First-principles data

Ba3CuFe2O9 [C2/m] by r²SCAN+U -> main component V_zz of the EFG tensor at Cu -16.8 ×10²¹ V/m², Cu quadrupolar asymmetry parameter η_Q 0.00, Cu quadrupolar coupling magnitude 89.5 MHz, highest ν_NQR(Cu) 44.7 MHz, main component V_zz of the EFG tensor at Fe -1.69 ×10²¹ V/m², Fe quadrupolar asymmetry parameter η_Q 0.03
Sr2La2MgTi3O12 [P21/c, no. 14] by r²SCAN -> electron band mass 0.75 mₑ
La2CoNi [P21/m, no. 11] by r²SCAN -> enthalpy of formation -0.07 eV atom⁻¹
Ti8MoAl2 [C2/m] by r²SCAN -> electronic DOS at the Fermi energy 0.65 per eV per atom
ZrSiTe4 [Cmc21] by r²SCAN+rVV10 -> volume per atom 29.3 Å³/atom
Ba3ScP3 [Pnma] by r²SCAN+rVV10 -> energy above the convex hull 0.0 meV atom⁻¹, cohesive energy (E_coh) 4.47 eV atom⁻¹, density 4.14 g/cm^3
Ba3SrPu2O9 [C2/m, no. 12] by r²SCAN -> hole effective mass along b 2.1 mₑ, out-of-plane hole effective mass (⊥ ab) 3.3 mₑ, hole effective mass along [100] 26 mₑ
Pa [Fm-3m] by r²SCAN -> enthalpy of formation 0.03 eV atom⁻¹